Simulation summary

According to rVV10, trigonal Ge4S3Se3Te2 (P3m1) has a volume per atom of 24.1 Å³ per atom. According to HSE06, orthorhombic GaAl2Sb3 (C2221) has a calculated smallest direct gap of 1.554 eV. According to PET-OMat-S (machine-learned potential), orthorhombic W2AgRh (Pmm2) (remark: without LO-TO splitting) has an ω_max(Γ) of 210 cm-1. At the LDA level, orthorhombic Mg2CdZnTe3Se (Pmm2) shows an enthalpy of formation of -0.61 eV/atom. According to rev-vdW-DF2, rhombohedral LaRhF6 (R-3) (remark: doubtful: it relaxed to a cell whose proportions differ from the given one's by over 8%) has a volume per atom of 15.1 Å³ per atom. According to BEEF-vdW, monoclinic ScBrI2 (C2/m) (remark: without LO-TO splitting) has an ω_max(Γ) of 242 cm-1. According to HISS, orthorhombic Mn2C (Pnnm) (remark: doubtful) has a calculated Eg of 0.00 eV. According to r2SCAN, rhombohedral SrBaNBr (R-3m) has a volume per atom of 26.8 Å³ per atom. According to r2SCAN, tetragonal Ta4FeCo (I422) (applied [110]–[001] shear of +1.5%) (remark: without LO-TO splitting) has an ω_max(Γ) of 304 cm-1. According to AM05, tetragonal Sn4CGe3 (P-4m2) has an enthalpy of formation of 0.37 eV/atom. At the GW (G0W0@PBEsol) level, orthorhombic Sr2TiO4 (Pbam) (keeping the Sr2HfO4 lattice) shows a calculated smallest direct gap of 4.448 eV. At the r2SCAN level, tetragonal Ni4BP (P4/mmm) shows a volume per atom of 10.5 Å³ per atom.